MgP2SnS6, sheet / r2SCAN meta-GGA / ionization potential 5.90 eV